First-principles data

We ran r²SCAN+U+rVV10 on Br<sub>6</sub>CrNaRb<sub>2</sub> [Fm-3m] and found that its theoretical smallest valence-to-conduction band separation at the same k-point is 1.90 eV.
We ran r²SCAN+rVV10 shifted to the HSE06 gap on C2H5ClN4 [P21/c] and found that its direct optical absorption onset E<sub>onset</sub> at 1 μm⁻¹ is 5.60 eV, its theoretical excess of the optical onset over the energy gap is 0.04 eV, its direct optical absorption onset E<sub>onset</sub> at 10 μm⁻¹ is 6.13 eV, its direct absorption coefficient at 589 nm is 0.00 per μm and its η<sub>max</sub> of an ideal 0.5 μm thick solar cell (direct transitions only) is 0.0 %.
We ran r2SCAN meta-GGA on Al<sub>3</sub>B<sub>4</sub>LaO<sub>12</sub> [R32] and found that its theoretical direct-gap volume deformation potential a<sub>V</sub> is -5.75 eV and its bulk modulus −V(∂P/∂V) is 186 GPa.
When MgNb<sub>2</sub>Ni<sub>9</sub> [P4/mmm] is calculated with r2SCAN meta-GGA (remark: metallic, and in good metals electrons carry most of the heat), the B/G ratio is 2.03, the longitudinal sound velocity v<sub>L</sub> is 6.17 km/s, the S-wave velocity V<sub>S</sub> is 3.36 km/s, the v<sub>m</sub> is 3.75 km/s, the Θ<sub>D</sub> is 489 K and the minimal lattice thermal conductivity (k<sub>min</sub>) is 1.4 W m⁻¹ K⁻¹.
When C<sub>12</sub>H<sub>10</sub>O<sub>2</sub> [P-1] is calculated with HSE06 hybrid DFT, the theoretical bandgap energy is 4.09 eV.
We ran r²SCAN shifted to the HSE06 gap on CuO<sub>6</sub>Si<sub>2</sub>Zn [C2/c] and found that its n(589 nm) at 13° from the a axis is 1.68, its b-axis refractive index at 589 nm is 1.69 and its n(589 nm) at 35° from c is 1.75.
When Ti3CrIr2 [P4/mmm] is calculated with r2SCAN meta-GGA, the mean ε2 over 800–2500 nm (interband only, no Drude term) is 40.
We ran r2SCAN meta-GGA on F<sub>7</sub>Rb<sub>3</sub>Rh [Cm] and found that its valence band edge splitting ΔE<sub>v</sub> between spin channels is 0.29 eV and its opposite-spin conduction band edge above the CBM is 2.28 eV.
When AgPb<sub>2</sub>S<sub>5</sub>U [Cmc2<sub>1</sub>] is calculated with r²SCAN+rVV10, the m*<sub>DOS</sub> (electrons) is 6.9 m₀, the effective density of states in the conduction band at 300 K is 4.5e+20 cm⁻³, the energy separation to the next conduction band of the same spin is 0.00 eV, the effective mass of a hole (m*<sub>h</sub>) is 1.9 m₀, the hole density-of-states effective mass is 3.1 m₀ and the valence band effective density of states N<sub>v</sub> at 300 K is 1.3e+20 cm⁻³.
We ran r2SCAN meta-GGA on GaHgLi<sub>4</sub>Mg<sub>2</sub> [P-4m2] and found that its shortest Li–Li bond length is 2.81 Å, its Li–Mg nearest-neighbor distance is 2.81 Å, its Mg–Ga nearest-neighbor distance is 2.81 Å and its Li–Hg nearest-neighbor distance is 2.87 Å.
We ran r2SCAN meta-GGA on Au<sub>2</sub>BiEr<sub>5</sub> [I4/mcm] and found that its number of electrons in occupied 5d states per Er atom is 2.1, its erbium 5d band centre (filled states only, Fermi level at zero) is -1.93 eV, its number of electrons in occupied 5d states per Au atom is 9.5, its gold 5d band centre (filled states only, Fermi level at zero) is -5.26 eV, its number of electrons in occupied 6s states per Bi atom is 1.6 and its bismuth 6s band centre (filled states only, Fermi level at zero) is -11.38 eV.
When As<sub>2</sub>Ba<sub>3</sub>S<sub>8</sub> [R-3m] is calculated with r²SCAN+rVV10, the linear pressure coefficient of E<sub>g</sub> is -35.6 meV/GPa, the theoretical bandgap volume deformation potential α<sub>V</sub> is 1.54 eV, the theoretical direct-gap volume deformation potential a<sub>V</sub> is 1.54 eV and the bulk modulus −V(∂P/∂V) is 43.2 GPa.